Computed values

When MnRuPt6 (space group Fm-3m) is calculated with r2SCAN, the ΔE_f is -0.26 eV per atom. When monoclinic LaPaN3 (space group C2/m, no. 12) is calculated with r2SCAN, the ΔE_f is -1.57 eV per atom. We ran r2SCAN on orthorhombic Sr2Fe3O3S2 (space group Pbam, no. 55) and found that its ΔE_f is -1.77 eV per atom. We ran r2SCAN on tetragonal V4MoC5 (space group I4/m, no. 87) and found that its ΔE_f is -0.40 eV per atom. When hexagonal Cs6NaSbTe (space group P-6, no. 174) is calculated with r2SCAN, the ΔE_f is -0.62 eV per atom. When orthorhombic SrNiO2 (space group Cmcm, no. 63) is calculated with r2SCAN, the ΔE_f is -2.04 eV per atom. When tetragonal CaNiC (space group P42/mmc, no. 131) is calculated with r2SCAN, the ΔE_f is -0.04 eV per atom. When monoclinic KSbS2 (space group C2/c, no. 15) is calculated with r2SCAN, the ΔE_f is -0.87 eV per atom.